ZrTi₂FeNi₂ [P2₁/m], +2% biaxial strain in the (001) plane, other dimensions held; DFT (LDA); DOS near E_F (about ±0.4 eV): 0.811 states/eV per atom
LiLaBi₂O₇ [I4̄m2], +1.8% shear strain between [100] and [001]; DFT (LDA); average nearest-neighbor distance ⟨d_NN⟩: 2.116 Å; distance from lanthanum to the closest atom in its first coordination shell: 2.578 Å; maximum distance from La to its first-shell neighbors: 2.858 Å
Ti₂TaVSi₄ [Pmm2]; SevenNet-0 (machine-learned potential) (remark: doubtful: it relaxed to a cell whose proportions differ from the given one's by over 8%); G_H: 46.10 GPa; VRH Young's modulus: 126.8 GPa
Pb₂TiRuO₆ [I4/m]; DFT-PBE; magnetic moment: 0.20 μ_B/atom
β′-AgZn; DFT-r2SCAN (remark: doubtful); ⟨v_F⟩: 14.67 10⁵ m/s
L12 Pt3In [Pm-3m]; DFT-PBEsol; formation energy from the elements: -0.38 eV per atom
Mg4Zr2SiGeN8 [P1]; SevenNet-l3i5 (machine-learned potential) (remark: without LO-TO splitting); top zone-centre optical mode: 774 1/cm
soda niter (NaNO₃), at 6 GPa; DFT-PBEsol (remark: doubtful); conduction-band effective mass: 2.61 m0
YLuV₂O₈ [I4̄m2], +2% biaxial strain in the (001) plane; DFT-PBE; strain energy E_s: 6.782 meV/atom; direction-averaged in-plane stress σ_ip (positive for tension): 4.135 GPa
HfZr2WC4 [Cm]; PET-OMAD-S (machine-learned potential); cell volume per atom: 11.8 Å³/atom
MgMnTe2 [P3m1]; PET-OMat-S+D3(BJ) (machine-learned potential) (remark: not the ground state); lowest zone-center optical phonon frequency (negative if imaginary): 30.45 1/cm
MoReSe₄, nanosheet; DFT-PBE; work function φ: 4.32 eV
AuCuSn2 [P-3m1], +3% biaxial strain in the (0001) plane; DFT-PBE; calculated E_g: 0.00 eV
ordered Sn₀.₅GeSi₁.₅N₄ [Pm], +2.4% biaxial strain in the (010) plane; DFT-PBE; static dielectric constant ε_0: 10.4
K₂AgCoF₆ [Fm3̄m]; DFT-PBEsol; magnetic moment: 0.32 μ_B/atom
tetragonal YC₂, +3% biaxial strain in the (100) plane, other dimensions held; MACE-MPA-0 (machine-learned potential); strain energy E_s: 23.79 meV/atom; direction-averaged in-plane stress σ_ip (positive for tension): 8.319 GPa
Sr₂TiSnO₆ [Fm3̄m], +2% biaxial strain in the (001) plane, other dimensions held; DFT-PBE; calculated minimum vertical band gap: 2.971 eV
TaNb₃C₃ [R3m], +0.5% biaxial strain in the (0001) plane; DFT-r2SCAN; cell volume per atom: 12.5 Å³/atom
Ti3Hf2C2N3 [Cm], -4.5% biaxial strain in the (010) plane; SevenNet-0 (machine-learned potential); strain energy E_s: 67.71 meV/atom; direction-averaged in-plane stress σ_ip (positive for tension): -24.32 GPa
ordered ZnSe₀.₈Te₀.₂ [I4̄m2]; mBJ; conduction-band effective mass: 0.19 m0
VNbN [P3m1]; PET-OMat-S (machine-learned potential); compression modulus: 225 GPa
LuNbN₂Br₂, nanosheet; DFT-PBEsol; average nearest-neighbor distance ⟨d_NN⟩: 2.281 Å; vertical distance between the top and bottom atoms: 5.893 Å; cell parameter a: 3.546 Å; b-axis length: 4.025 Å; mean bond length between the Lu site and its 4 nearest neighbours: 2.221 Å
MnVCS [P3m1], +2.4% biaxial strain in the (0001) plane, other dimensions held; DFT-PBEsol; DOS near E_F (about ±0.2 eV): 0.692 states/eV per atom; spin polarisation of the electronic states near the Fermi level: -15.83 %; maximum local spin moment: 2.203 μ_B; direction-averaged in-plane stress σ_ip (positive for tension): 8.060 GPa
Ga₆P₅As [R3]; DFT-PBE; hole eff. mass (directional harmonic avg.): 0.211 m0